Q: What does RPBE on rescaled r²SCAN geometries give for interstitial Cl in RuAl [Pm-3m] (under 1 bar of Cl2, if no compound forms) (remark: not checked against measurements)?
A: The log10 of the equilibrium concentration of dissolved Cl in atoms per host atom at 100 °C is -72.2, the log10 of the equilibrium concentration of dissolved Cl in atoms per host atom at 400 °C is -42.2 and the log10 of the equilibrium concentration of dissolved Cl in atoms per host atom at 800 °C is -28.2.

Q: What does RPBE on rescaled r²SCAN geometries give for Cl trapped at a vacancy in Cu [No. 225] (exposed to HCl and H2 at 1 bar each, equilibrium vacancy population, compound formation suppressed) (remark: not checked against measurements)?
A: The log10 of the equilibrium concentration of dissolved Cl in atoms per host atom at 100 °C is -40.2, the log10 of the equilibrium concentration of dissolved Cl in atoms per host atom at 400 °C is -24.0 and the log10 of the equilibrium concentration of dissolved Cl in atoms per host atom at 800 °C is -16.3.

Task: estimate the r²SCAN result for Cl trapped at a vacancy in Ir [Fm-3m] (vacancies in equilibrium, under 1 bar each of HCl and H2, if no compound forms) (remark: not checked against measurements).
Answer: log10 of the equilibrium concentration of dissolved Cl in atoms per host atom at 100 °C -76.5, log10 of the equilibrium concentration of dissolved Cl in atoms per host atom at 400 °C -44.1 and log10 of the equilibrium concentration of dissolved Cl in atoms per host atom at 800 °C -29.0

Q: What does PBEsol on rescaled r²SCAN geometries give for a Cl interstitial defect (Cl_i) in NZr [No. 225] (Cl on the N site with the host atom pushed off it, p(HCl) = p(H2) = 1 bar, assuming no compound formation) (remark: not checked against measurements; the small cell strains the interstitial, raising its energy)?
A: The log10 of the equilibrium concentration of dissolved Cl in atoms per host atom at 100 °C is -106.2, the log10 of the equilibrium concentration of dissolved Cl in atoms per host atom at 400 °C is -61.0 and the log10 of the equilibrium concentration of dissolved Cl in atoms per host atom at 800 °C is -40.0.